r2SCAN on r2SCAN+rVV10 geometries run on a-InGaZnO4 functionalized with OH at 6.9 groups/nm², N atom (in C4H12HfN2; bonded to 2 C and Hf, and to Ga of the surface) of the adsorbed product of the step O-H* + O-Hf(NMe2)3* → (O)2Hf(NMe2)2* + HNMe2 (earlier: Hf(NMe2)4 binds at O-H and loses NMe2 as HNMe2), θ = 0.86 nm⁻² (remark: one small patch, and a learned potential made the glass; the surface is metastable, as it has a lower form; the product may have lower forms) finished: Bader effective charge of nitrogen in the ground state = -1.22 e, Bader atomic charge q(N) in the core-hole final state, hole charge counted = -1.18 e, core-hole-induced increase in the adsorbate's Bader electron count (overestimates CT) = 0.34
r2SCAN on r2SCAN+rVV10 geometries run on pristine β-Si3N4(0001), N atom (bonded to 2 C and Ti) of intact adsorbed Ti(NMe2)4, θ = 0.67 nm⁻² (remark: the surface is metastable, as it has a lower form; at best metastable, as a reacted form is lower; less sure, as electrons probably drifted into a level that the hole pulls down) finished: Bader atomic charge q(N) in the core-hole final state, hole charge counted = -1.18 e, core-hole-induced increase in the adsorbate's Bader electron count (overestimates CT) = 0.34
r²SCAN run on GaN, complex formed by Ga-site Sc and Ga-site Be, charge state -1 finished: N Bader charge (one atom, 3.5 Å from the defect center) = -1.67 e, mean QTAIM charge q(Ga) of 2 atoms 4.1 Å from the centre of the defect = 1.61 e, mean QTAIM charge q(Ga) of 2 atoms 4.5 Å from the centre of the defect = 1.60 e
r2SCAN on r2SCAN+rVV10 geometries run on α-cristobalite SiO2(101) with 4.9 Q³ silanols/nm², N atom (in C4H13N2O3Si; bonded to 2 C and Si; one of 2 alike) of the adsorbed product of the step O-SiH(NMe2)2* + O3 → O-SiH(NMe2)(NMeCH2-OOOH)* (earlier: SiH(NMe2)3 binds at O-H and loses NMe2 as HNMe2), θ = 0.61 nm⁻² (remark: the product may have lower forms) finished: Bader effective charge of nitrogen in the ground state = -1.57 e, Bader atomic charge q(N) in the core-hole final state, hole charge counted = -1.34 e, core-hole-induced increase in the adsorbate's Bader electron count (overestimates CT) = 0.09
r2SCAN on r2SCAN+rVV10 geometries run on bare Pnma-NiSi(010) (shortest cell edge along b), N atom (in C6H18N3Sn; bonded to 2 C and Sn, and to Si of the surface; N-C 1.48 to 1.49 Å, N-Sn 2.39 Å, N-surface Si 1.86 Å) of reacted Sn(NMe2)4 (split into C6H18N3Sn (on Ni and Si) and C2H6N (on Si)), θ = 0.44 nm⁻² (remark: the thin slab distorts; the surface is metastable, as it has a lower form; other products may be lower) finished: Bader effective charge of nitrogen in the ground state = -1.46 e, Bader atomic charge q(N) in the core-hole final state, hole charge counted = -1.31 e, core-hole-induced increase in the adsorbate's Bader electron count (overestimates CT) = 0.50
r2SCAN on r2SCAN+rVV10 geometries run on clean AlN(10-10) slab, surface N atom (bonded to 3 Al, and to Si of the adsorbate; 0.1 Å above the adsorbate-free surface's top heavy atom) beside intact adsorbed SiH2I2, θ = 1.08 nm⁻² (remark: at best metastable, as a reacted form is lower) finished: Bader effective charge of nitrogen in the ground state = -2.36 e, Bader atomic charge q(N) in the core-hole final state, hole charge counted = -1.77 e
r²SCAN run on HfZrO4 [Pc], N on O's site next to Ta on Hf's site, polar orthorhombic phase, Hf and Zr in alternate (001) planes, charge -2, on the O site with 2 Hf at 2.13 to 2.25 Å and 2 Zr at 2.13 to 2.26 Å, atom: N with 1 Ta at 1.98 Å, 2 Zr at 2.15 to 2.21 Å and 1 Hf at 2.21 Å, part of the defect finished: ground-state partial charge on nitrogen from Bader analysis = -1.66 e
r2SCAN on r2SCAN+rVV10 geometries run on bare TiN(100), N atom (in C4H10N; bonded to 2 C, and to Ti of the surface) of the adsorbed product of the step SiH2(NEt2)2 → SiH2(NEt2)* + NEt2*, coverage 0.86 per nm² (remark: the program warned about the relaxation's electronic state; the product may have lower forms) finished: Bader effective charge of nitrogen in the ground state = -1.26 e
r²SCAN run on an extra N atom in amorphous Ta50N32O18, in one cell, at the most stable site, with nearby atoms Ta 2.06, Ta 2.11, Ta 2.14, Ta 2.20 Å away (remark: a most stable site has a host atom moved to another place, and a lower one may have been missed; a learned potential made the glass) finished: Bader charge on N = -1.62 e, approximate partial atomic volume of nitrogen = 1.2 Å³, maximum host-atom displacement (O atom) = 2.65 angstrom
r2SCAN on r2SCAN+rVV10 geometries run on monoclinic HfO2(-111) fluorinated to 18.3 F atoms/nm², N atom (bonded to 2 C and Hf; one of 2 alike) of intact adsorbed HfCp(NMe2)3, θ = 0.76 nm⁻² (remark: the surface is metastable, as it has a lower form; a bond of the surface opens) finished: Bader effective charge of nitrogen in the ground state = -1.29 e, Bader atomic charge q(N) in the core-hole final state, hole charge counted = -1.20 e, core-hole-induced increase in the adsorbate's Bader electron count (overestimates CT) = 0.08, difference between the highest and lowest initial-state N 1s shifts of like atoms = 0.25 eV
r2SCAN on r2SCAN+rVV10 geometries run on clean (110) surface of molybdenum, N atom (bonded to 2 C and Mo) of intact adsorbed Mo(NMe2)4, θ = 0.89 nm⁻² (remark: partly dissociated, with a bond stretched by over 18%) finished: Bader effective charge of nitrogen in the ground state = -1.16 e, Bader atomic charge q(N) in the core-hole final state, hole charge counted = -1.16 e, core-hole-induced increase in the adsorbate's Bader electron count (overestimates CT) = 0.85
r²SCAN run on orthorhombic Si2N2O [Cmc21], complex formed by antisite O on the N sublattice and Si-site Al, charge state 0 finished: N Bader charge (one atom, 2.8 Å from the defect center) = -2.31 e, N Bader charge (one atom, 3.0 Å from the defect center) = -2.31 e, O Bader charge (one atom, 3.1 Å from the defect center) = -1.63 e, Si Bader charge (one atom, 3.2 Å from the defect center) = 3.13 e, Si Bader charge (one atom, 3.5 Å from the defect center) = 3.13 e, mean QTAIM charge q(N) of 2 atoms 3.6 Å from the centre of the defect = -2.31 e
r2SCAN on r2SCAN+rVV10 geometries run on surface-hydroxylated m-ZrO2(-111) (4.5 OH_br/nm²), N atom (in C7H11NZr; bonded to 2 C and Zr, and to Zr of the surface) of the adsorbed product of the step O-H* + O-Zr(C5H5)(NMe2)2* → (O)2Zr(C5H5)(NMe2)* + HNMe2 (earlier: ZrCp(NMe2)3 binds at O-H and loses NMe2 as HNMe2), θ = 0.75 nm⁻² (remark: the product may have lower forms) finished: Bader effective charge of nitrogen in the ground state = -1.30 e, Bader atomic charge q(N) in the core-hole final state, hole charge counted = -1.21 e, core-hole-induced increase in the adsorbate's Bader electron count (overestimates CT) = 0.25
r2SCAN on r2SCAN+rVV10 geometries run on bare Cu(111), N atom (bonded to 2 C and Si, and to Cu of the surface) of intact adsorbed SiH2(NMe2)2, coverage 1.14 per nm² finished: Bader effective charge of nitrogen in the ground state = -1.45 e, Bader atomic charge q(N) in the core-hole final state, hole charge counted = -1.31 e, core-hole-induced increase in the adsorbate's Bader electron count (overestimates CT) = 0.59
r2SCAN on r2SCAN+rVV10 geometries run on clean (110) surface of tungsten, N atom (bonded to 2 C and Zr, and to W of the surface; one of 2 alike) of intact adsorbed ZrCp(NMe2)3, θ = 0.88 nm⁻² (remark: partly dissociated, with a bond stretched by over 18%) finished: Bader effective charge of nitrogen in the ground state = -1.29 e, Bader atomic charge q(N) in the core-hole final state, hole charge counted = -1.22 e, core-hole-induced increase in the adsorbate's Bader electron count (overestimates CT) = 0.65
r²SCAN run on TiN(001)/a-SiO2/TiN(001) stack with 1.7 extra O atoms per nm², N atom (bonded to 5 Ti at 2.04 to 2.22 Å; 3.7 Å from the defect's centre; in the electrode's outer plane) at La on Si's site (2.9 Å into the amorphous SiO2 from the electrode's outer plane) in a stack (remark: one small model of the interface; atoms move off their sites) finished: Bader atomic charge Q_B(N) in the electronic ground state = -1.71 e
r2SCAN on r2SCAN+rVV10 geometries run on diamond(111) slab whose top C atoms each bear a single H, N atom (in C6H18HfN3; bonded to 2 C and Hf; one of 3 alike) of the adsorbed product of the step C-H* + Hf(NMe2)4 → C-Hf(NMe2)3* + HNMe2, θ = 1.14 nm⁻² (remark: the product may have lower forms) finished: Bader effective charge of nitrogen in the ground state = -1.30 e, Bader atomic charge q(N) in the core-hole final state, hole charge counted = -1.20 e, core-hole-induced increase in the adsorbate's Bader electron count (overestimates CT) = 0.20
r2SCAN on r2SCAN+rVV10 geometries run on clean NiAl(110) slab, N atom (in a molecule with no bond to the surface; bonded to 2 C and Ta; N-C 1.45 Å, N-Ta 1.97 Å) of intact adsorbed Ta(NMe2)5, θ = 1.08 nm⁻² (remark: the hole is probably overscreened in this small cell; a charge-transfer final state, so the main line may lie higher) finished: Bader atomic charge q(N) in the core-hole final state, hole charge counted = -1.20 e, core-hole-induced increase in the adsorbate's Bader electron count (overestimates CT) = 0.48
r2SCAN on r2SCAN+rVV10 geometries run on bare Al(111), N atom (bonded to 2 C and Si, and to Al of the surface) of intact adsorbed SiMe2(NMe2)2, coverage 0.91 per nm² finished: Bader effective charge of nitrogen in the ground state = -1.57 e
r²SCAN run on TiN(111)/monoclinic HfO2(001)/TiN(111) capacitor, added N atom (bonded to 3 Ti at 2.11 to 2.34 Å and 2 Hf at 2.14 to 2.17 Å; 1.4 Å outside the electrode's outer plane) at interstitial N (1.4 Å outside the electrode's outer plane) in a stack (remark: one small model of the interface) finished: Bader atomic charge Q_B(N) in the electronic ground state = -1.85 e
r²SCAN run on BN [F-43m], vacancy of N next to interstitial H, charge +2, atom: N with 4 B at 1.48 to 1.62 Å, 2.5 Å from the defect (remark: the H fills the vacancy) finished: ground-state partial charge on nitrogen from Bader analysis = -2.19 e, Bader charge difference Δq of N (defective minus pristine crystal) = 0.00 e
r2SCAN on r2SCAN+rVV10 geometries run on pristine β-Ga2O3(010), N atom (in H8NSi3; bonded to 3 Si, and to Ga of the surface) of reacted trisilylamine (split into H8NSi3 (on Ga and O) and H (on Ga)), θ = 0.73 nm⁻² (remark: the surface is metastable, as it has a lower form; other products may be lower) finished: Bader effective charge of nitrogen in the ground state = -2.23 e, Bader atomic charge q(N) in the core-hole final state, hole charge counted = -1.72 e, core-hole-induced increase in the adsorbate's Bader electron count (overestimates CT) = 0.26
r2SCAN on r2SCAN+rVV10 geometries run on Si(100)-(2×1), with one OH and one H on each dimer, and every OH on the same side of the row, N atom (in a molecule with no bond to the surface; bonded to H and 2 C) of intact adsorbed imidazole, coverage 0.85 per nm² (remark: the surface is metastable, as it has a lower form) finished: Bader effective charge of nitrogen in the ground state = -1.38 e, Bader atomic charge q(N) in the core-hole final state, hole charge counted = -1.29 e, core-hole-induced increase in the adsorbate's Bader electron count (overestimates CT) = 0.10
r2SCAN on r2SCAN+rVV10 geometries run on bare TiO2 anatase (101) surface, N atom (bonded to 3 F, and to Ti of the surface) of intact adsorbed NF3, θ = 0.86 nm⁻² (remark: at best metastable, as a reacted form is lower) finished: Bader effective charge of nitrogen in the ground state = 0.84 e